DFT results

According to PBEsol on r2SCAN geometries, a Rh interstitial in Si1 Ti1 [Pnma, No. 62] (remark: not checked against measurements) has a solution energy of Rh relative to bulk Rh of 2.66 eV. At the transition-state theory with Eckart tunneling on PBE0-D3(BJ)//ωB97X-D3(BJ) level, the gas-phase oxidative addition Rh(MeCp) + CH3OH → RhH(CH3O)(MeCp) (remark: the same calculation in ωB97M-V missed its lab check on rates; needs a change of spin, so may be far slower; another path, which needs no crossing of spins, may set the rate; may be far slower at low pressure) shows a log10 of the high-pressure-limit rate constant (cm³ molecule⁻¹ s⁻¹) for the singlet pathway at 100 °C of -15.7, a log10 of the high-pressure-limit rate constant (cm³ molecule⁻¹ s⁻¹) for the singlet pathway at 200 °C of -15.7, a log10 of the high-pressure-limit rate constant (cm³ molecule⁻¹ s⁻¹) for the singlet pathway at 300 °C of -15.6 and a log10 of the high-pressure-limit rate constant (cm³ molecule⁻¹ s⁻¹) for the singlet pathway at 400 °C of -15.5. According to r2SCAN with semicore states, an O atom (bonded to 4 In at 2.09 to 2.21 Å) in a-In–Ga–Zn–O with cation ratio In:Ga:Zn = 10:1:1 (defect-free, quenched sample 6) (remark: such values missed their lab check; a learned potential made the glass) has a ¹⁷O quadrupolar coupling constant C_Q of 2.07 MHz. According to r2SCAN on r2SCAN+rVV10 geometries, one Xe atom in amorphous SiCN:H dielectric whose H atomic fraction is 21% (represented by Si46N32C26H28) (at one cell's bottleneck, in a ring of 10 Si, 6 C and 4 N atoms, centred 1.83 Å from the nearest atom of the undisturbed glass, closest contact Xe to H 2.49 Å) (remark: not checked against measurements; the glass is a bond-switching model; counted from a lower form of the glass) has a migration barrier from the lowest-energy site to the highest saddle point on the most favorable path through the glass of 1.83 eV. At the DD-PBE0 on HSE06 geometries level, vanadium substituting for Si in zinc-blende SiGe (an ordered alloy, charge -1, spin 1, about Td symmetry, nucleus: V with 4 Ge at 2.47 Å, part of the defect and with the most spin) (remark: transition-metal guests' couplings missed their lab check; the orbital term is left out, and may be large) shows a Fermi contact contribution to the ⁵¹V hyperfine coupling of -34.9 MHz and an A_dip(⁵¹V) (A∥ = A_iso + 2A_dip) of 0.00 MHz. According to detailed balance with unit sticking on optB88-vdW//rev-vdW-DF2, Al(Me-amd)Cl2* on Al-terminated Ni2Al3(10-11) (Me-amd: N,N'-dimethylacetamidinate) (remark: the same calculation in rev-vdW-DF2 missed its lab check on binding energies) has a lg(k_des/s⁻¹) at T = 200 °C of -8.3, a lg(k_des/s⁻¹) at T = 300 °C of -3.0 and a lg(k_des/s⁻¹) at T = 400 °C of 0.6. At the r2SCAN+rVV10 level, the removal of one surface atom as H2O(g) on reconstructed α-cristobalite SiO2(101) bearing NH2, after adsorption of 0.6 HCl/nm² (1.63 nm² cell) (remark: not checked against measurements; an upper bound; the surface is metastable, as it has a lower form) shows an E_rem, lowest value among the sites found, any ligands sourced from the surface of 4.48 eV. At the ωB97M-V/SMD//B3LYP-D4 level, HCl attack on a Ge(OH)F2-OSiH3 cluster representing oxidized SiGe with Ge–O bond rupture in aqueous medium (3 further explicit waters, etchant at 1 mol/L, its parts already together, associative path) (remark: this method missed its lab check; another path, with a much lower barrier, may be taken instead) shows a gas-phase electronic contribution to ΔG‡ at 25 °C of -26.3 kJ/mol, a continuum solvation component of the Gibbs free energy barrier at 25 °C of 67.3 kJ/mol, a ZPE part of the Gibbs barrier (25 °C) of -4.6 kJ/mol, a thermal enthalpy term ΔH‡_therm of the Gibbs energy of activation at 25 °C of 0.7 kJ/mol and an entropic contribution (−TΔS‡) to the Gibbs free energy of activation at 25 °C of -3.9 kJ/mol. At the r2SCAN+rVV10 level, AlN with dual cation substitution by Mg (8.33%) and Sn (8.33%) in the layered-hexagonal (h-BN-type) phase, layers held planar (stress-free, one quasi-random Al40Mg4Sn4N48 cell) shows a volume per cation of 20.49 Å3 and a lattice parameter ratio c/a of 1.271. At the r2SCAN+rVV10//rev-vdW-DF2 level, the reaction Ni(CH2CHCH2)(Cp)* → Ni(cyclo[CCHCHCHCH])(CH2CHCH2)* + H* on Ni/Si-terminated NiSi(010) (axes b < a < c) (remark: this method puts whole depositions too far uphill; an adsorbate's ring lies on the surface, and has nearly left its metal) shows a reaction energy with each species adsorbed separately of -0.83 eV. At the r2SCAN-D4/SMD//B3LYP-D4 level, Si–C bond cleavage in Si(OH)3-CH2Si(OH)3 (SiC or SiCO cluster model) via acid hydrolysis with H3O⁺ in water (3 further explicit waters, etchant at 1 mol/L, dissociative path) (remark: this method missed its lab check; the change with temperature is unreliable; probably too high, as the hydronium must stay beside the bond) shows a per-bond log10 TST rate (rate in s⁻¹) for 1 M etchant at T = 80 °C of -10.1 and a per-bond log10 TST rate (rate in s⁻¹) for 1 M etchant at T = 160 °C of -7.8. At the ωB97M-V/SMD//B3LYP-D4 with no outer waters level, Ru(C3H4N2)2(OH)(H2O)3²⁺ (aq) (octahedral, doublet, ligand bound by 2 ring N, protonated at ring N ×2; ligand, in any protonation state: imidazole) shows a Ru charge in Knizia's intrinsic atomic orbital scheme of 1.26 e, a mean intrinsic atomic orbital charge per imidazole ligand of 0.33 e, an average net charge per water ligand from IAO population analysis of 0.18 e, an IAO fragment charge of the hydroxido ligand of -0.46 e, a highest IAO charge on any H atom of 0.443 e and an atomic spin population of ruthenium of 0.86. According to LAK on r2SCAN geometries, an O atom (bonded to 2 In and 2 Zn; 3.49 Å from the defect) at interstitial H (charge +1; as a hydroxyl; nearest metals Zn at 2.3 Å, Zn at 2.3 Å, In at 2.5 Å, In at 2.6 Å and In at 2.7 Å) in amorphous In-Zn mixed oxide with a molar In-to-Zn ratio of 5:1 (remark: such values missed their lab check; a learned potential made the glass) has a ¹⁷O quadrupolar coupling constant C_Q of 3.56 MHz. At the rev-vdW-DF2 level, the reaction HCOOH* → HCO* + OH* on Ru(0001) precovered with 3.1 Me-amd per nm² (1.59 nm² cell, Me-amd: N,N'-dimethylacetamidinate) (remark: this method missed its lab check on clean surfaces' barriers) shows an activation barrier relative to the adsorbed reactant of 0.48 eV. According to DD-r2SCAN, the Zn–Fe complex (Zn_{Ga}–Fe_{Ga}) in Ga1 N1 (net spin 4 μB at charge 0 and 5 μB at charge -1, in a metastable form at charge 0) (remark: such barriers missed their lab check, and real ones can be far lower) has a classical barrier for electron capture at charge state 0 (configuration-coordinate diagram) of 2.43 eV and an Eb (Marcus), hole capture, q = -1 of 0.11 eV. At the ωB97M-V/SMD//B3LYP-D4 level, the intermediate of the Ti(OH)F2-OTi(OH)3 + HF reaction (TiO2 cluster model, Ti–O cleavage, in water) (3 further explicit waters, etchant at 1 mol/L, a path on which the metal first binds the new group; at this point: with the bond whole and a new group other than water on the metal) shows a Wiberg bond order between the central Ti and the leaving O of 1.3, an intrinsic atomic orbital (IAO) charge on the Ti center of 1.55 e and a partial charge on the leaving oxygen from intrinsic atomic orbital analysis of -0.70 e.